Task: estimate the optB88-vdW on rev-vdW-DF2 geometries result for an ordered monolayer of the phosphonic acid C12H11O3P (R-PO(OH)2 → RPO3H* + ½ H2, R = biphenyl-4-yl) on unmodified TiN (100) surface (2-molecule cell, 4.48 molecules/nm²) (remark: this kind of calculation missed its lab check; such changes were mostly too negative; noisy by about 0.05 eV).
Answer: coating-induced work function change 0.03 eV

Q: What does BEEF-vdW on rev-vdW-DF2 geometries give for an ordered monolayer of the phosphonic acid C10H6F17O3P (R-PO(OH)2 → RPO3H* + H*, R = 1H,1H,2H,2H-perfluorodecyl, H* on a surface anion) on clean (001) surface of monoclinic WO$_3$ (2-molecule cell, 3.69 molecules/nm²) (remark: this kind of calculation missed its lab check; such changes were mostly too negative; protons moved, so the layer isn't quite the equation's product)?
A: The vacuum level shift ΔE$_{vac}$ on coating, excluding band bending is -0.13 eV.

Q: What does rev-vdW-DF2 give for an ordered monolayer of the thiol C11H24S (R-SH → RS* + ½ H2, R = undecyl) on unmodified platinum (111) (2-molecule cell, 4.28 molecules/nm²) (remark: this kind of calculation missed its lab check; such changes were mostly too negative)?
A: The coating-induced work function change is -2.28 eV.

Task: estimate the rev-vdW-DF2 result for an ordered monolayer of the carboxylic acid C19H38O2 (R-COOH → RCOO* + H*, R = octadecyl, H* on a surface anion) on bare anatase TiO2(101) (3.45 molecules per nm², 2 per cell) (remark: this kind of calculation missed its lab check; such changes were mostly too negative).
Answer: vacuum level shift ΔE$_{vac}$ on coating, excluding band bending -1.15 eV

Task: estimate the r²SCAN+rVV10 on rev-vdW-DF2 geometries result for an ordered monolayer of the phosphonic acid C4H11O3P (R-PO(OH)2 → RPO3* + H2, R = butyl) on unmodified copper (100) (2-molecule cell, 4.51 molecules/nm²) (remark: this kind of calculation missed its lab check; such changes were mostly too negative).
Answer: coating-induced work function change 0.06 eV

Q: What does BEEF-vdW on rev-vdW-DF2 geometries give for an ordered monolayer of the alcohol C8H18O (R-OH → RO* + ½ H2, R = octyl) on unmodified cobalt (0001) (1-molecule cell, 4.76 molecules/nm²) (remark: this kind of calculation missed its lab check; such changes were mostly too negative)?
A: The coating-induced work function change is -1.91 eV.

Q: What does r²SCAN+rVV10 on rev-vdW-DF2 geometries give for an ordered monolayer of the thiol C7H8S (R-SH → RS* + ½ H2, R = benzyl) on bare W(110) (4.72 molecules per nm², 2 per cell) (remark: this kind of calculation missed its lab check; such changes were mostly too negative)?
A: The coating-induced work function change is -1.69 eV.

Q: What does rev-vdW-DF2 give for an ordered monolayer of the aminosilane C6H17NSi (O-H* + R-SiMe2(NMe2) → O-SiMe2R* + HNMe2, R = ethyl) on hydroxyl-covered (0001) plane of α-phase Al$_2$O$_3$ with 15.3 × 10¹⁴ bridging OH groups per cm² (2-molecule cell, 2.04 molecules/nm²) (remark: this kind of calculation missed its lab check; such changes were mostly too negative)?
A: The vacuum level shift ΔE$_{vac}$ on coating, excluding band bending is 0.25 eV.

Task: estimate the BEEF-vdW on rev-vdW-DF2 geometries result for an ordered monolayer of the thiol C8H18S (R-SH → RS* + ½ H2, R = octyl) on unmodified gold (111) (2-molecule cell, 5.49 molecules/nm²) (remark: this kind of calculation missed its lab check; without the metal adatoms that real thiolates bind; such changes were mostly too negative; without the herringbone reconstruction).
Answer: coating-induced work function change -1.22 eV

Q: What does BEEF-vdW on rev-vdW-DF2 geometries give for an ordered monolayer of the alkyne C8H6 (Si-H* + R-C≡CH → Si-CH=CHR*, R = phenyl) on Si(111), with one H on each top Si atom (5.21 molecules per nm², 2 per cell) (remark: this kind of calculation missed its lab check; such changes were mostly too negative)?
A: The vacuum level shift ΔE$_{vac}$ on coating, excluding band bending is -1.17 eV.

Task: estimate the BEEF-vdW on rev-vdW-DF2 geometries result for an ordered monolayer of the phosphonic acid C18H39O3P (R-PO(OH)2 → RPO3H* + ½ H2, R = octadecyl) on unmodified silver (111) (1-molecule cell, 3.47 molecules/nm²) (remark: this kind of calculation missed its lab check; such changes were mostly too negative).
Answer: coating-induced work function change -0.41 eV

Task: estimate the r²SCAN+rVV10 on rev-vdW-DF2 geometries result for an ordered monolayer of the thiol C8H18S (R-SH → RS* + ½ H2, R = octyl) on bare Ta(110) (3.72 molecules per nm², 2 per cell) (remark: this kind of calculation missed its lab check; such changes were mostly too negative).
Answer: coating-induced work function change -2.28 eV

Q: What does rev-vdW-DF2 give for an ordered monolayer of the aminosilane C22H49NSi (O-H* + R-SiMe2(NMe2) → O-SiMe2R* + HNMe2, R = octadecyl) on 4H-SiC(0001), with one OH on each top Si atom (3.05 molecules per nm², 1 per cell) (remark: this kind of calculation missed its lab check; on the hexagonally stacked one of this polytype's two terraces; such changes were mostly too negative)?
A: The vacuum level shift ΔE$_{vac}$ on coating, excluding band bending is -0.45 eV.

Task: estimate the BEEF-vdW on rev-vdW-DF2 geometries result for an ordered monolayer of the aminosilane C16H34F3NSi (O-H* + R-SiMe2(NMe2) → O-SiMe2R* + HNMe2, R = 12,12,12-trifluorododecyl) on α-quartz SiO$_2$(0001) with a surface concentration of geminal silanols of 9.7 × 10¹⁴ cm⁻² (2-molecule cell, 1.95 molecules/nm²) (remark: this kind of calculation missed its lab check; such changes were mostly too negative).
Answer: vacuum level shift ΔE$_{vac}$ on coating, excluding band bending -0.10 eV

Task: estimate the rev-vdW-DF2 result for an ordered monolayer of the phosphonic acid C12H27O3P (R-PO(OH)2 → RPO3H* + H*, R = dodecyl, H* on a surface anion) on clean ($\bar{1}$11) surface of monoclinic HfO$_2$ (2-molecule cell, 4.58 molecules/nm²) (remark: this kind of calculation missed its lab check; such changes were mostly too negative; a proton has passed between the heads, so the equation gives their average form).
Answer: vacuum level shift ΔE$_{vac}$ on coating, excluding band bending -1.31 eV

Q: What does rev-vdW-DF2 give for an ordered monolayer of the carboxylic acid C9H18O2 (R-COOH → RCOO* + H*, R = octyl, H* on a surface anion) on unmodified Cu$_2$O (111) surface (1-molecule cell, 3.23 molecules/nm²) (remark: this kind of calculation missed its lab check; such changes were mostly too negative; a non-stoichiometric surface may be more stable; protons moved, so the layer isn't quite the equation's product; includes a rearrangement of the surface)?
A: The vacuum level shift ΔE$_{vac}$ on coating, excluding band bending is -1.41 eV.

Q: What does r²SCAN+rVV10 on rev-vdW-DF2 geometries give for an ordered monolayer of the carboxylic acid C11H5F17O2 (R-COOH → RCOO* + H*, R = 1H,1H,2H,2H-perfluorodecyl, H* on a surface anion) on clean ($\bar{1}$11) surface of monoclinic ZrO$_2$ (3-molecule cell, 3.38 molecules/nm²) (remark: this kind of calculation missed its lab check; such changes were mostly too negative)?
A: The vacuum level shift ΔE$_{vac}$ on coating, excluding band bending is -0.15 eV.

Q: What does r²SCAN+rVV10 on rev-vdW-DF2 geometries give for an ordered monolayer of the thiol C12H23F3S (R-SH → RS* + ½ H2, R = 12,12,12-trifluorododecyl) on bare Ru(0001) (3.97 molecules per nm², 1 per cell) (remark: this kind of calculation missed its lab check; such changes were mostly too negative)?
A: The coating-induced work function change is -0.88 eV.

Q: What does BEEF-vdW on rev-vdW-DF2 geometries give for an ordered monolayer of the thiol C8H18S (R-SH → RS* + H*, R = octyl, H* on a surface anion) on unmodified GaN (10$\bar{1}$0) surface (2-molecule cell, 2.43 molecules/nm²) (remark: this kind of calculation missed its lab check; such changes were mostly too negative)?
A: The vacuum level shift ΔE$_{vac}$ on coating, excluding band bending is -0.64 eV.

Q: What does r²SCAN+rVV10 on rev-vdW-DF2 geometries give for an ordered monolayer of the phosphonic acid C11H23O3P (R-PO(OH)2 → RPO3H* + ½ H2, R = undec-10-enyl) on unmodified molybdenum (110) (1-molecule cell, 3.58 molecules/nm²) (remark: this kind of calculation missed its lab check; such changes were mostly too negative)?
A: The coating-induced work function change is -1.68 eV.

Q: What does BEEF-vdW on rev-vdW-DF2 geometries give for an ordered monolayer of the thiol C18H38S (R-SH → RS* + H*, R = octadecyl, H* on a surface anion) on bare rutile SnO2(110) (2.33 molecules per nm², 1 per cell) (remark: this kind of calculation missed its lab check; sensitive to the slab's thickness; such changes were mostly too negative)?
A: The vacuum level shift ΔE$_{vac}$ on coating, excluding band bending is -1.03 eV.

Q: What does r²SCAN+rVV10 on rev-vdW-DF2 geometries give for an ordered monolayer of the alkene C14H28 (Ge-H* + R-CH=CH2 → Ge-CH2CH2R*, R = dodecyl) on 2×1 reconstruction of Ge(100) with one H at each end of every dimer (1-molecule cell, 3.13 molecules/nm²) (remark: this kind of calculation missed its lab check; such changes were mostly too negative)?
A: The vacuum level shift ΔE$_{vac}$ on coating, excluding band bending is -0.68 eV.